crystal; space group; case; method; remark; result
AlN; -; Be-for-Al substitution complexed with a Ti-for-Al substitution, most stable configuration of each charge state; hybrid DFT (HSE06); not checked against measurements; "ΔE_f (q = 0) at a hydrostatic volume change ΔV/V_0 = -1.5% -43 meV; ΔE_f (q = 0) at a hydrostatic volume change ΔV/V_0 = +1.5% 38 meV; formation enthalpy change of the defect in charge state 0 with -2% equibiaxial strain in the (001) plane -47 meV; formation enthalpy change of the defect in charge state 0 with +2% equibiaxial strain in the (001) plane -10 meV; change in defect formation energy at -1% strain under uniaxial stress along [100] for charge state 0, most favorable orientation -8 meV; change in defect formation energy at +1% strain under uniaxial stress along [100] for charge state 0, most favorable orientation -4 meV"
alpha-Al2O3; R-3c; F-for-O substitution complexed with a Zn-for-Al substitution, most stable configuration of each charge state; hybrid DFT (HSE06); not checked against measurements; "ΔE_f (q = 0) at a hydrostatic volume change ΔV/V_0 = -1.5% 147 meV; ΔE_f (q = 0) at a hydrostatic volume change ΔV/V_0 = +1.5% -146 meV; formation enthalpy change of the defect in charge state 0 with -2% equibiaxial strain in the (001) plane 326 meV; formation enthalpy change of the defect in charge state 0 with +2% equibiaxial strain in the (001) plane -340 meV; change in defect formation energy at -1% strain under uniaxial stress along [100] for charge state 0, most favorable orientation 43 meV; change in defect formation energy at +1% strain under uniaxial stress along [100] for charge state 0, most favorable orientation -81 meV"
3C-SiC; F-43m; N on C's site next to a vacancy of Si, in its lowest form at each charge; hybrid DFT (HSE06); "the spin is unsure; not checked against measurements"; "variation in defect formation energy with Fermi level at the top of the valence band, charge state +1, isotropic volume change of -1.5% 10 meV; variation in defect formation energy with Fermi level at the top of the valence band, charge state +1, isotropic volume change of +1.5% -22 meV; strain-induced change in formation energy of the defect in charge state +1 with the Fermi level at the valence band maximum, most favourable orientation, (001) biaxial strain of -2% 6 meV; change in defect formation energy at -1% strain under uniaxial stress along [110] for charge state +1, most favorable orientation, Fermi level at the VBM 26 meV; change in defect formation energy at +1% strain under uniaxial stress along [110] for charge state +1, most favorable orientation, Fermi level at the VBM -14 meV"
InP; -; Si-for-In substitution complexed with interstitial H, most stable configuration of each charge state; hybrid DFT (HSE06); the pair may not be bound; "variation in defect formation energy with Fermi level at the top of the valence band, charge state +2, isotropic volume change of -1.5% 2 meV; variation in defect formation energy with Fermi level at the top of the valence band, charge state +2, isotropic volume change of +1.5% -4 meV; strain-induced change in formation energy of the defect in charge state +2 with the Fermi level at the valence band maximum, most favourable orientation, (001) biaxial strain of -2% 108 meV; strain-induced change in formation energy of the defect in charge state +2 with the Fermi level at the valence band maximum, most favourable orientation, (001) biaxial strain of +2% 189 meV; change in defect formation energy at -1% strain under uniaxial stress along [110] for charge state +2, most favorable orientation, Fermi level at the VBM 92 meV; change in defect formation energy at +1% strain under uniaxial stress along [110] for charge state +2, most favorable orientation, Fermi level at the VBM 23 meV"
β-Ga2O3; C2/m; Ca on Ga's site next to Zn on Ga's site, in its lowest form at each charge; hybrid DFT (HSE06); "the pair may not be bound; not checked against measurements"; "variation in defect formation energy with Fermi level at the top of the valence band, charge state -2, isotropic volume change of -1.5% 280 meV; variation in defect formation energy with Fermi level at the top of the valence band, charge state -2, isotropic volume change of +1.5% -281 meV; E_form(ε_biax = -2%) − E_form(ε_biax = 0), (001) plane, q = -2, E_F = E_V 532 meV; E_form(ε_biax = +2%) − E_form(ε_biax = 0), (001) plane, q = -2, E_F = E_V -770 meV; change in defect formation energy at -1% strain under uniaxial stress along [100], charge state -2, Fermi level at the VBM 61 meV; change in defect formation energy at +1% strain under uniaxial stress along [100], charge state -2, Fermi level at the VBM -65 meV"